Simulation summary

When Y2CI2 (No. 164) is calculated with r²SCAN+rVV10, the calculated smallest direct gap is 1.156 eV.